Computed values

When monoclinic La4COS2 [P2/m, No. 10] is calculated with r2SCAN meta-GGA, the energy of formation is -2.0 eV per atom.
When tetragonal PaI4Cl [I4/m, No. 87] is calculated with r2SCAN+rVV10, the energy of formation is -1.2 eV per atom.
When hexagonal BaRh6As4 [P-6m2, No. 187] is calculated with r2SCAN meta-GGA, the energy of formation is -0.6 eV per atom.
When tetragonal Y6C2Bi3 [I4/mmm, No. 139] is calculated with r2SCAN+rVV10, the energy of formation is -0.8 eV per atom.
When monoclinic Sn2OF5 [C2/m, No. 12] is calculated with r2SCAN meta-GGA, the energy of formation is -2.5 eV per atom.
We ran r2SCAN+rVV10 on rhombohedral Rb4GeBr6 [R-3c, No. 167] and found that its energy of formation is -1.6 eV per atom.
We ran r2SCAN meta-GGA on monoclinic V5Mo2 [C2/m, No. 12] and found that its energy of formation is -0.1 eV per atom.
When rhombohedral ordered FrCd0.5Zn1.5F6 [R-3m, No. 166] is calculated with r2SCAN meta-GGA, the energy of formation is -2.4 eV per atom.
We ran r2SCAN+rVV10 on monoclinic Na3InBr4 [P2/c, No. 13] and found that its energy of formation is -1.5 eV per atom.
We ran r2SCAN+U+rVV10 on monoclinic K3TlFe2Cl9 [Cm, No. 8] and found that its energy of formation is -1.5 eV per atom.
We ran r2SCAN meta-GGA on rhombohedral V2GeC [R3m, No. 160] and found that its energy of formation is -0.5 eV per atom.
We ran r2SCAN meta-GGA on Au5Sn7 [C2/m] and found that its energy of formation is -0.1 eV per atom.
We ran r2SCAN meta-GGA on monoclinic Y4Ta2Ga3C3 [C2/c, No. 15] and found that its energy of formation is -0.7 eV per atom.
When tetragonal La2Pt4Al3Sn [P-4m2, No. 115] is calculated with r2SCAN meta-GGA, the energy of formation is -1.1 eV per atom.
When monoclinic K2Ce2NpS6 [C2/m, No. 12] is calculated with r2SCAN+rVV10, the energy of formation is -2.0 eV per atom.
When tetragonal NbNiRu2 [P4/mmm, No. 123] is calculated with r2SCAN meta-GGA, the energy of formation is -0.2 eV per atom.